| formula | space group | case | lab value | functional | remark | result |
|---|---|---|---|---|---|---|
| GaMnGe | P4/nmm | shear strain of +1.5% between the [110] and [001] directions | - | GGA-PBEsol | - | lowest Γ-point phonon frequency excluding acoustic modes (imaginary reported as negative) 100.1 1/cm |
| Cd$_{4}$Au | I4/mmm | - | - | SCAN+rVV10 | - | volume 20 Å³ per atom |
| In3AlPSb3 | R3m | - | - | GGA-PBEsol | - | G$_{H}$ 23.51 GPa; E$_{VRH}$ 60.85 GPa; elastic tensor component C$_{11}$ 84.14 GPa; elastic tensor component C$_{12}$ 33.74 GPa; elastic tensor component C$_{13}$ 28.30 GPa; elastic tensor component C$_{33}$ 94.16 GPa |
| Sn$_{6}$AuNi$_{5}$ | R$\bar{3}$ | - | - | SevenNet-l3i5 (machine-learned potential) | - | lowest Γ-point phonon frequency excluding acoustic modes (imaginary reported as negative) 52.48 1/cm |
| TiZrHfTe$_{6}$ | P3m1 | - | - | rVV10 | - | lowest Γ-point phonon frequency excluding acoustic modes (imaginary reported as negative) 20.10 1/cm |
| Hf2N2Se | P63/mmc | +0.75% biaxial strain in the (0001) plane | - | GGA-PBEsol | - | volume 15 Å³ per atom |
| baddeleyite-type NbNO | P2$_{1}$/c | under biaxial strain of +0.5% in the (010) plane | - | GGA-PBEsol | - | lowest Γ-point phonon frequency excluding acoustic modes (imaginary reported as negative) 155.6 1/cm; direction-averaged optical dielectric constant 10.63; n$_{avg}$ (long-wavelength limit, mean over directions) 3.261 |
| Ru$_{3}$WC$_{4}$ | R3m | - | - | SevenNet-l3i5 (machine-learned potential) | - | volume 12 Å³ per atom |
| ordered In$_{0.5}$Ga$_{0.5}$N | R$\bar{3}$m | P = 1.5 GPa | - | PET-MAD-S 1.6 (machine-learned potential) | - | average κ$_{L}$ at 300 K 6.543 W m⁻¹ K⁻¹; κ$_{L}$ perpendicular to c at 300 K 6.229 W m⁻¹ K⁻¹; lattice thermal conductivity κ$_{L}$ along c at 300 K 7.171 W m⁻¹ K⁻¹; orientation-averaged phonon thermal conductivity at 300 K for isotopically pure material 6.556 W m⁻¹ K⁻¹ |
| Hg$_{5}$S$_{2}$Se$_{2}$Te | R3m | - | - | Stillinger-Weber (force field) | - | lowest Γ-point phonon frequency excluding acoustic modes (imaginary reported as negative) 25.56 1/cm |
| BaSr3O4 | Pm-3m | - | - | optB88-vdW | - | calculated E$_{g}$ (direct) 2.530 eV |
| Zn$_{2}$HgCdS$_{4}$ | R3m | - | - | DFT-LDA | - | volume 22 Å³ per atom |
| SnMg$_{2}$Cs$_{2}$Te$_{4}$ | C2/m | - | - | r²SCAN | without LO-TO splitting | maximum zone-center phonon frequency (no LO-TO splitting) 288 1/cm |
| GaCu$_{2}$Zr | P4/mmm | - | - | r²SCAN | - | ρ 7.751 g/cm3; average nearest-neighbor distance ⟨d$_{NN}$⟩ 2.775 Å; lattice parameter a 4.011 Å; c-axis lattice parameter 3.835 Å; average of the 12 shortest interatomic distances from the Cu site 2.795 Å |
| GaIr$_{2}$Ti | Fm$\bar{3}$m | lattice fixed to that of MnIr$_{2}$Ga | - | PBEsol+SOC | - | near-Fermi-level density of states (DOS, window half-width ≈ 0.2 eV) 1.144 states/eV per atom |
| Au$_{5}$AgPt$_{2}$ | I4/mmm | - | - | LAK | doubtful: it includes the strain energy of another functional's geometry | ΔE$_{mix}$ vs. Pm$\bar{3}$m PtAg$_{3}$ and Pm$\bar{3}$m PtAu$_{3}$ -24.74 meV per atom |
| YPd5Si | P4/mmm | - | - | r²SCAN+rVV10 | - | near-Fermi-level density of states (DOS, window half-width ≈ 0.2 eV) 0.139 states/eV per atom |
| LaSc | P4/nmm | - | - | HSE | doubtful | average Fermi velocity 2.425 10⁵ m/s |
| Zn$_{3}$PbSSe$_{3}$ | Pmm2 | - | - | GGA-PBEsol | without LO-TO splitting | maximum zone-center phonon frequency (no LO-TO splitting) 285 1/cm |
| CaSiP$_{2}$O$_{8}$ | C2/m | - | - | MACE-MPA-0 (machine-learned potential) | - | volume 11 Å³ per atom |
| PbNaSb | F$\bar{4}$3m | - | - | r²SCAN | - | lattice parameter a 7.461 Å; ρ 5.629 g/cm3; average nearest-neighbor distance ⟨d$_{NN}$⟩ 3.231 Å |
| Zn$_{2}$Cd$_{2}$STe$_{3}$ | Amm2 | - | - | GGA-PBEsol | doubtful: the gap is so narrow that the bands may be inverted | direction-averaged hole mass m$_{h}$ (harmonic mean) 0.147 m_e |
| PtIrPr | Imma | uniaxial strain ε = -3% along [100] | - | MVS | - | magnetization M 0.8 μ_B/atom |
| Ga$_{4}$HgSb$_{4}$Te | R3m | - | - | B3PW91 | - | calculated VBM–CBM gap 0.7 eV |
| BaMgAu2 | R-3m | - | - | GGA-PBEsol | - | lowest Γ-point phonon frequency excluding acoustic modes (imaginary reported as negative) 68.71 1/cm; basal-plane ρ$_{e}$-ph at 300 K 13.47 μΩ cm; c-axis electron-phonon resistivity at 300 K 30.84 μΩ cm; electron-phonon mass enhancement parameter λ 0.350; electronic mean free path ℓ at 300 K 9.816 nm |
| NbNaRb$_{2}$O$_{4}$ | I$\bar{4}$2m | - | - | TM | - | electron effective mass 0.63 m_e |
| SnTiSe$_{4}$ | P$\bar{3}$m1 | - | - | LDA+SOC | - | near-Fermi-level density of states (DOS, window half-width ≈ 0.2 eV) 0.199 states/eV per atom |
| Hg$_{3}$BeTeS$_{3}$ | R3m | - | - | SOGGA | - | volume 24 Å³ per atom |
| MoSi2-type Au2Al | I4/mmm | +1.6% uniaxial strain along [110], other dimensions held | unstrained Au2Al (phase not stated): band gap = 0 eV (metallic, no gap) | HSE | - | calculated VBM–CBM gap 0.0 eV |
| SnInAg$_{2}$Ba | I$\bar{4}$m2 | - | - | SCAN+rVV10 | - | calculated VBM–CBM gap 0.0 eV |
| PbSnCd$_{2}$Ge$_{2}$P$_{2}$As$_{2}$ | P1 | under biaxial strain of +0.8% in the (100) plane | - | GGA-PBEsol | - | lowest Γ-point phonon frequency excluding acoustic modes (imaginary reported as negative) 31.36 1/cm |
| ordered Mg$_{0.5}$Cd$_{0.5}$S | R3m | - | - | evGW0@r²SCAN | - | calculated VBM–CBM gap 3.5 eV |